Simulation summary

neutral In–N bond hydrolysis in In(OH)2(H2O)–NHIn(OH)2(H2O) (InN cluster model) in water, hydrolysis in pure water, 3 additional explicit water molecules / ωB97M-V/C-PCM//B3LYP-D4 (remark: this method missed its lab check; includes the metal's uptake of water; the metal may hold too few waters; forms with a further bridge, which can be much lower, were left out) / ΔG(separated reactants → reactant complex) at 25 °C: -53.7 kJ/mol / ΔG_TS (relative to separated reactants, In-N breaking, H transfer, T = 25 °C): 1.4 kJ/mol / G(product complex) − G(separated reactants) at 25 °C: -54.4 kJ/mol
elementary step MoO2Br2(ads) + SiI3(ads) → MoO2Br(ads) + SiBrI3(ads) on Si-terminated hexagonal MoSi2(10-11) / RPBE//rev-vdW-DF2 (remark: this method puts whole depositions too far uphill; the surface itself rearranges; an adsorbate has partly split) / ΔE_r (each adsorbed species calculated separately): 0.25 eV